We ran r2SCAN meta-GGA on Al₂MgO₄ spinel (Fd-3m, cubic) and found that its E_f is -3.25 eV per atom. When Al2MgO4 (Fd-3m) is measured, the formation enthalpy is -2312.9 kJ/mol, or -3.4245 eV/atom (cubic, 298 K). We ran r2SCAN meta-GGA on Ta5N8F (C2/m) and found that its E_f is -1.45 eV per atom. When AlMo (P-3m1, trigonal) is calculated with r2SCAN meta-GGA, the E_f is -0.05 eV per atom. When Zn20O19 (Pm) is calculated with r2SCAN meta-GGA, the E_f is -1.58 eV per atom. We ran r2SCAN meta-GGA on LaY2BiTa2O12 (P2/c) and found that its E_f is -3.08 eV per atom. We ran r2SCAN meta-GGA on Al₇Zn₃Re₂₀ (P4/mmm, tetragonal) and found that its E_f is -0.18 eV per atom. We ran r2SCAN meta-GGA on Sc2NbWC3H (R3m) and found that its E_f is -0.55 eV per atom. We ran r2SCAN meta-GGA on Sn₃ZrIn₃O₁₂ (R3, rhombohedral) and found that its E_f is -2.01 eV per atom. We ran r2SCAN meta-GGA on Hf4AlC3 (P63/mmc) and found that its E_f is -0.95 eV per atom. When In₂Sc₆B (Fm-3m, cubic) is calculated with r2SCAN meta-GGA, the E_f is -0.49 eV per atom. We ran r2SCAN meta-GGA on trigonal V₆C₅ and found that its E_f is -0.66 eV per atom. When NbZr₃O (Pm-3m, cubic) is calculated with r2SCAN meta-GGA, the E_f is -1.12 eV per atom. We ran r2SCAN+rVV10 on Sn₂CuZr₆ (Cmcm, orthorhombic) and found that its E_f is -0.37 eV per atom. We ran r2SCAN+rVV10 on WTeO₆ (R-3, rhombohedral) and found that its E_f is -1.65 eV per atom. When BeTi₃Zr₃Ge₂ (P-62m, hexagonal) is calculated with GGA-PBEsol, the E_f is -0.57 eV per atom. We ran r2SCAN+rVV10 on TaTe (Pnma, orthorhombic) (spin-paired calculation) and found that its E_f is -0.12 eV per atom. We ran r2SCAN meta-GGA on α-WO₃ (P4/nmm, tetragonal) and found that its E_f is -2.30 eV per atom. Measurements on WO3 (P21/c) find a formation enthalpy of -201.45 kcal/mol (298 K, yellow form). When AlSrGeN₃ (P2₁, monoclinic) is calculated with r2SCAN meta-GGA, the E_f is -1.03 eV per atom. When ReLaN₂ (P4/mmm, tetragonal) is calculated with r2SCAN meta-GGA, the E_f is -1.06 eV per atom. When cubic spinel In₂ZnO₄ is calculated with r2SCAN meta-GGA, the E_f is -1.76 eV per atom. When AlNiTa (Cmcm, orthorhombic) is calculated with r2SCAN meta-GGA, the E_f is -0.49 eV per atom. We ran r2SCAN meta-GGA on BeCo₃Re₂Ti₄ (P4/mmm, tetragonal) and found that its E_f is -0.35 eV per atom. We ran r2SCAN meta-GGA on NaCl-type PaN and found that its E_f is -1.78 eV per atom. We ran GGA-PBEsol on Ti3P (Pnma) and found that its E_f is -0.89 eV per atom. When Ta₂N₃F (P2₁, monoclinic) is calculated with r2SCAN meta-GGA, the E_f is -1.67 eV per atom. We ran GGA-PBEsol on Al₂ZnHg₂Ni₄ (I4/mmm, tetragonal) and found that its E_f is -0.32 eV per atom. When CdGeN₂ (Pna2₁, orthorhombic) is calculated with r2SCAN meta-GGA, the E_f is -0.11 eV per atom. When LaSBr (Pnma, orthorhombic) is calculated with r2SCAN+rVV10, the E_f is -2.45 eV per atom. We ran r2SCAN meta-GGA on PtRhFe₅Mn (P4mm, tetragonal) and found that its E_f is -0.22 eV per atom. We ran r2SCAN meta-GGA on Tl₂Ge₂O₇ (P2₁/c, monoclinic) and found that its E_f is -1.32 eV per atom. When GaTi₂N MAX phase is calculated with r2SCAN meta-GGA, the E_f is -1.27 eV per atom. When Co₃Si₅Sb (P-3m1, trigonal) is calculated with r2SCAN meta-GGA, the E_f is -0.29 eV per atom.